compound; method; remark; thermochemical threshold at 0 K [eV]
gas-phase dissociative electron attachment e⁻ + AlMe(NHMe) → AlMe + NHMe⁻; CCSD(T)//ωB97X-D3(BJ); not checked against measurements; 2.22